First-principles data

According to r²SCAN, antifluorite Rh2P has a N(EF) of 0.30 per eV per atom.
According to r²SCAN, YScIr2 (space group Fm-3m) has a N(EF) of 0.32 per eV per atom.
At the r²SCAN+rVV10 level, LaInBi2 (space group P4/mmm) shows a N(EF) of 0.48 per eV per atom.
According to r²SCAN, Zn8As5P (space group F-43m, no. 216) has a N(EF) of 0.35 per eV per atom.
At the r²SCAN level, Y2Ni4Sn3 (space group Cmce, no. 64) shows a N(EF) of 0.49 per eV per atom.
According to r²SCAN, Sc6SbAs2Te3 (space group C2/m, no. 12) has a N(EF) of 0.41 per eV per atom.
At the r²SCAN level, Zr4Co3Ga16 (space group P4/mmm) shows a N(EF) of 0.34 per eV per atom.
According to r²SCAN, trigonal BaSi2 (space group P-3m1, no. 164) has a N(EF) of 0.28 per eV per atom.
At the r²SCAN level, Sr2Rh2Sn (space group C2/c, no. 15) shows a N(EF) of 0.45 per eV per atom.
At the r²SCAN level, Fe5PdPt6 (space group Cmmm, no. 65) shows a N(EF) of 0.52 per eV per atom.
At the r²SCAN level, La2AgAuZn4 (space group Amm2) shows a N(EF) of 0.59 per eV per atom.
According to r²SCAN, MnFeP2 (space group P2_1/m, no. 11) has a N(EF) of 0.30 per eV per atom.
At the r²SCAN level, HfTiAl6 (space group P4/mmm, no. 123) shows a N(EF) of 0.47 per eV per atom.
At the r²SCAN level, LaNiIrGe2 (space group I-4m2) shows a N(EF) of 0.41 per eV per atom.
At the r²SCAN level, LaYPd5Ge2 (space group P4/mmm, no. 123) shows a N(EF) of 0.37 per eV per atom.
According to r²SCAN, Pt3InSb2 (space group Cmcm) has a N(EF) of 0.37 per eV per atom.
According to r²SCAN, LaNi10Si2 (space group Immm) has a N(EF) of 0.74 per eV per atom.
According to r²SCAN, SrSnN (space group P4/nmm, no. 129) has a N(EF) of 0.18 per eV per atom.
At the r²SCAN level, ScZr6In (space group P4/mmm, no. 123) shows a N(EF) of 1.05 per eV per atom.
According to r²SCAN, Cr3NiIr4 (space group I4/mmm) has a N(EF) of 1.00 per eV per atom.
At the r²SCAN level, Mg3Ir3Cu2B (space group P-62m, no. 189) shows a N(EF) of 0.37 per eV per atom.
At the r²SCAN level, Ni5ZnSe (space group P4/mmm, no. 123) shows a N(EF) of 0.30 per eV per atom.
At the r²SCAN+rVV10 level, BaPdAgSb2 (space group P4/nmm) shows a N(EF) of 0.41 per eV per atom.
According to r²SCAN, NbFeP2 (space group Pnma, no. 62) has a N(EF) of 0.45 per eV per atom.
According to r²SCAN, YSc2Se4 (space group Cmcm, no. 63) has a N(EF) of 0.47 per eV per atom.
At the r²SCAN+rVV10 level, SbSe2 (space group P-3m1, no. 164) shows a N(EF) of 0.52 per eV per atom.
At the r²SCAN level, La3Ag4Au4 (space group Immm, no. 71) shows a N(EF) of 0.52 per eV per atom.
At the r²SCAN level, Y2ScGaN (space group P4/mmm, no. 123) shows a N(EF) of 0.44 per eV per atom.
At the r²SCAN level, Sc4Pd2PtAu (space group R-3m, no. 166) shows a N(EF) of 0.55 per eV per atom.
At the r²SCAN level, Ni12ZnSn3 (space group P4/mmm, no. 123) shows a N(EF) of 0.64 per eV per atom.
At the r²SCAN level, LaMn2Si2 (space group I4/mmm) shows a N(EF) of 0.58 per eV per atom.
According to r²SCAN, Sc6GaAs2Se3 (space group C2/m, no. 12) has a N(EF) of 0.29 per eV per atom.